Calculated properties

HSE06@PBE gives a neutral O vacancy (site 5 of 6) in HfZr3O8 (Pmm2) (24-atom cell) a calculated widest gap near the Fermi level of 3.403 eV and a calculated gap between filled and empty levels of 1.967 eV. HSE03 gives a Nb dopant on a Hf site in HfZr4O10 (I4/m) (1 out of 4) a calculated widest gap near the Fermi level of 2.334 eV, a calculated gap between filled and empty levels of 1.556 eV, a net spin moment of the cell of 1 μB and a largest spin moment on one atom of 0.581 μB.